DFT results

With r2SCAN+rVV10 with HSE06 band edges, we obtain for Cu on the Mg site in Cu2 Mg1 Sn1 Te4 [I-4] a (0/1-) level relative to the valence band maximum of 0.05 eV and a (0/1-) level's depth below the conduction band minimum of 0.66 eV. With HSE, we obtain for the (11-1) surface of CuInTeS [Cc] (ending in Te over In, from the bulk band edges) a VBM depth below vacuum of 5.39 eV. Calculations on Ba1 Mg4 Sn2(100) surface [P42/mnm] (top layer Sn, then Mg) with r²SCAN yield an E_surf of 0.73 J/m². Calculations on Ga1 N1 Zr3(130) surface [Cmcm] (top layer Ga, then Zr) with r²SCAN yield an E_surf of 1.77 J/m². Calculations on the (110) surface of Zr2TiAl [Fm-3m] (ending in Zr2TiAl over Zr2TiAl) with r²SCAN yield a vacuum work function of 3.97 eV. Calculations on V on Ta's site in Ta9VO25 [I-4] (site 8g at 0.12 0.68 1.0) with r2SCAN with HSE06 band edges yield a no. of unpaired electrons for defect charge +3 of 1, a no. of unpaired electrons for defect charge +2 of 0.00, a no. of unpaired electrons for defect charge 0 of 0.00, a no. of unpaired electrons for defect charge -1 of 1 and a no. of unpaired electrons for defect charge -2 of 2. Calculations on Ga1 Hf2 N1(10-14) surface [R-3m] (top layer Hf, then GaN) with r²SCAN yield a vertical relaxation of surface hafnium (negative towards the centre of the slab) of -0.28 Å. With r²SCAN, we obtain for a neutral vacancy on the O sublattice in pyrochlore Lu2Ti2O7 (Wyckoff position 48f (0.42, 0.12, 0.12), in the O-rich limit) a defect formation enthalpy ΔHf of 5.17 eV. Calculations on a Co atom occupying a Mg lattice site in Ca1 Ge1 Mg3 N4 [Cm] (at (0.34, 0, 0.54), Wyckoff 2a) with HSE (remark: further charges may be stable) yield a (1+/0) level relative to the valence band maximum of 0.93 eV and a (1+/0) level's depth below the conduction band minimum of 1.39 eV. With r²SCAN, we obtain for Ag2 O3 S1(010) surface [P21/c] (top layer Ag, then Ag and O, from the bulk band edges) an electron affinity (EA) of 2.61 eV. With r2SCAN with HSE06 band edges, we obtain for a W atom occupying a C lattice site in 4H-SiC (Wyckoff 2b, x = 1/3, y = 2/3, z = 0.44, at the chemical potential limit most favourable to the defect) (remark: further charges may be stable) an E_form (EF at midgap) of 9.17 eV. With r²SCAN, we obtain for a Mg atom occupying an In lattice site neighboring an Al atom occupying an In lattice site in bixbyite In2O3 (remark: the host may rearrange around Al_In–Mg_In(+1)) a (1+/0) level relative to the valence band maximum of -0.06 eV. Calculations on Nb vacancy (V(Nb)) diffusion in Nb11 W5 [Pm-3m] (path: the easiest) with r2SCAN on a learned potential's paths yield an activation barrier for hopping of 1.52 eV. Calculations on the (011) surface of Pr3Ag4Sn4 [Immm] (ending in PrAg over Sn) with r²SCAN yield a vertical relaxation of surface silver (negative towards the centre of the slab) of -0.46 Å and a vertical relaxation of surface praseodymium (negative towards the centre of the slab) of -0.18 Å. Calculations on N4 O1 Ti8 [P-4m2] with r²SCAN yield a Ti–N nearest-neighbor distance of 2.00 Å and a Ti–O nearest-neighbor distance of 2.10 Å. Calculations on Au diffusing interstitially in zinc-blende AlAs (charge state -1) with HSE yield a three-dimensional migration energy of 0.79 eV.